Computed values

Compound, Space group, System, Method, Remark, Result
KNbO3, Pm, "Rh_Nb center, 1 out of 6", DFT (LDA), -, net spin moment of the cell 2 μB; largest spin moment on one atom 0.892 μB
Hf3Zr2Ti2N7, C2/m, "Fe_Ti center, doped with 16.7% iron", hybrid DFT (HSE06), -, density of states within about 0.4 eV of the Fermi level 0.252 states/eV per atom; spin polarisation near the Fermi level -1.74 %; net spin moment of the cell 4.321 μB; largest spin moment on one atom 3.384 μB
CuS2C2O6F6, P-1, "two-dimensional structure, 1-layer slab", rVV10, -, magnetic moment 0.06 μB per atom
Sr4CaAl9, R-3m, -, SevenNet-0 (machine-learned potential), -, shear modulus (Hill average) 14.59 GPa; Young's modulus (Hill average) 39.43 GPa; elastic constant C11 65.62 GPa; elastic constant C12 31.39 GPa; elastic constant C13 34.24 GPa; elastic constant C33 68.20 GPa
fluorite-type PtIn2, -, "Hg_In center, 1 out of 16", DFT (LDA), doubtful: it includes the strain energy of another functional's geometry, substitution energy 0.66 eV
InGeTe3, -, "P_Te center in a sheet, doped with 16.7% phosphorus", PBEsol+D3(BJ), doubtful, work function 5.19 eV
BaS3, Aea2, "(1 0 0) facet, 10.3-Å-thick slab", DFT-PBEsol, -, surface energy 0.29 J/m²
CdGa2GeO6, C2/c, "(0 0 1) facet, 10.5-Å-thick slab", DFT-PBEsol, -, theoretical smallest direct gap 1.797 eV